formula & case & theory & remark & result \\
\hline
amorphous Al2O3 with 7.2×10¹⁴ OH/cm² & reaction Mo(MeCp)(CO)2(NO) → Mo(MeCp)(CO)(NO)* + CO (Mo(MeCp)(CO)2(NO) = dicarbonyl(methylcyclopentadienyl)(nitrosyl)molybdenum) at a full inhibitor layer of bis(dimethylamino)dimethylsilane (bound by SiMe2(NMe2)2 + H* → SiC4H12N* + C2H7N; 1.8 per nm²), less one molecule per cell,, lateral cell area 1.11 nm², under 10 Pa of gas & transition-state theory on r2SCAN+rVV10 & not checked against measurements; an unconfirmed saddle; one patch of a glass that a learned potential made; the slab has a lower form; with estimated vibrations & Arrhenius activation energy of the reaction from the adsorbed state (250 °C) 1.38 eV; log10 of the prefactor of the reaction from the adsorbed state in s⁻¹ (250 °C) 13.1; log10 of the rate constant of the reaction from the adsorbed state in s⁻¹ (250 °C) -0.2; log10 of the reverse rate constant in s⁻¹ (250 °C) 5.7; log10 of the reaction probability per collision (250 °C) -9.6 \\
amorphous Si3N4 with 4.3 NH2 and 4.3 NH per 100 Å² of surface & reaction N-H* + MoO2Cl2 → N-MoO2Cl* + HCl at a full inhibitor layer of CF3COOH (bound by CF3COOH + NH2* → C2O2F3* + NH3; 3.4 per nm²), less one molecule per cell,, lateral cell area 1.16 nm², under 10 Pa of gas & transition-state theory on HSE06-D3(BJ)//r2SCAN+rVV10 & not checked against measurements; its edge-sharing tetrahedra may be unusually reactive; one patch of a glass that a learned potential made; the slab has a lower form; with estimated vibrations & Arrhenius activation energy of the reaction from the adsorbed state (400 °C) 1.03 eV; log10 of the rate constant of the reaction from the adsorbed state in s⁻¹ (400 °C) 5.5; log10 of the reverse rate constant in s⁻¹ (400 °C) 12.7; log10 of the reaction probability per collision (400 °C) -4.8 \\